Computed values

DFT-PBE predicts that a neutral Pt vacancy (site 1 of 2) in BaSrPt2Sb6 (C2) (30-atom cell, from the pure elements) has a formation energy E$_f$ of 1.03 eV.

PET-OMat-S (machine-learned potential) gives a neutral Pt-on-Si antisite in Sc2Pt3Si2 (Pbam) (28-atom cell, from the pure elements) a formation energy E$_f$ of 1.24 eV.

PET-OMat-S (machine-learned potential) predicts that a Mo$_{\mathrm{Se}}^{0}$ center (next to 3 Mo) in MoWSe$_2$Te$_2$ (P3m1) (24-atom cell, from the pure elements) (remark: doubtful: it includes the strain energy of another functional's geometry) has a formation energy E$_f$ of 4.76 eV.

revPBE predicts that a V$_{\mathrm{As}}^{0}$ center (site 1 of 6) in Al$_2$Ga$_5$PAs$_6$ (R3m) (42-atom cell, from the pure elements) (remark: doubtful: it includes the strain energy of another functional's geometry) has a formation energy E$_f$ of 2.93 eV.

r2SCAN+D3(BJ) predicts that a V$_{\mathrm{Br}}^{0}$ center in α-beryllium dibromide (30-atom cell, Be-rich) has a formation energy E$_f$ of 2.05 eV.

PET-OMat-S (machine-learned potential) predicts that neutral H$_\text{i}$ in TaNb$_{3}$PN$_{3}$ (Pm, monoclinic) (32-atom cell, from the pure elements) has a formation energy E$_f$ of 0.53 eV.

PET-OMat-S (machine-learned potential) predicts that a V$_{\mathrm{N}}^{0}$ center (site 3 of 8) in Al$_7$GaN$_8$ (Pm) (32-atom cell, from the pure elements) has a formation energy E$_f$ of 4.62 eV.

MACE-MPA-0+D3(BJ) (machine-learned potential) predicts that a V$_{\mathrm{S}}^{0}$ center (site 3 of 5) in MoW$_3$S$_5$Se$_3$ (P3m1) (36-atom cell, from the pure elements) has a formation energy E$_f$ of 3.07 eV.

rev-vdW-DF2 gives a W$_{\mathrm{Ti}}^{0}$ center in TiWSe$_2$Te$_2$ (P-6m2) (24-atom cell, from the pure elements) a formation energy E$_f$ of 1.86 eV.

SevenNet-0 (machine-learned potential) predicts that a V$_{\mathrm{Al}}^{0}$ center in Al$_3$GaCdZnO$_8$ (R3m) (28-atom cell, from the pure elements) has a formation energy E$_f$ of 11.07 eV.

DFT (LDA) gives a V$_{\mathrm{Zn}}^{0}$ center (site 1 of 3) in Zn$_3$Cd$_3$S$_5$Se (P3m1) (36-atom cell, from the pure elements) (remark: doubtful) a formation energy E$_f$ of 3.87 eV.

DFT-PBE predicts that a neutral O vacancy in 3R-AgNiO2 (R-3m) (28-atom cell, from the pure elements) has a formation energy E$_f$ of 1.68 eV.

SevenNet-0 (machine-learned potential) predicts that a P$_{\mathrm{Al}}^{0}$ center (site 3 of 4) in Al$_4$In$_2$P$_3$As$_3$ (Cm) (36-atom cell, from the pure elements) has a formation energy E$_f$ of 1.53 eV.

DFT-PBEsol predicts that a neutral Pt vacancy in NiAs-type PtBi (P63/mmc) (48-atom cell, Bi-rich) has a formation energy E$_f$ of 0.10 eV.

PET-OMat-S (machine-learned potential) predicts that a neutral Si vacancy (site 3 of 3) in Sn3Si5 (Cmm2) (32-atom cell, Si-rich) has a formation energy E$_f$ of 1.46 eV.

PET-OMat-S+D3(BJ) (machine-learned potential) predicts that a V$_{\mathrm{Sn}}^{0}$ center (site 1 of 2) in Sn$_3$HfO$_8$ (C222) (36-atom cell, from the pure elements) has a formation energy E$_f$ of 12.16 eV.